{"formula": "α-cristobalite SiO2(101) with 4.9 single silanols per nm²", "case": "band of the O-H stretch of weakly hydrogen-bonded OH bonded to Hf and Si (one mode per cell) at the reacting site after the step In-O-H* + HfCl4 → In-O-HfCl3* + HCl (earlier: InMe3 binds at O-H and loses Me as CH4, then H2O replaces the grafted group's Me with OH, releasing CH4 (twice)), 1.6 nm² cell", "xc": "r2SCAN+rVV10", "remark": "not checked against measurements; the product may have lower forms", "out-of-plane IR intensity per cell [km/mol]": 4.5}